Simulation summary

Within r²SCAN, Zr3Ga in Pm-3m (remark: doubtful: two programs disagree under PBEsol) is found to have an intrinsic resistivity at 300 K of 33.2 μΩ·cm.
tetragonal ordered ScIn₀.₅Al₀.₅ in P4/mmm was studied in r²SCAN, where its a-axis length equals 3.144 Å, its cell parameter along the c axis equals 8.416 Å, its ρ equals 4.626 g/cm^3, its ⟨d_NN⟩ equals 3.019 Å and its average distance from Sc to its 12 nearest neighbors equals 3.089 Å.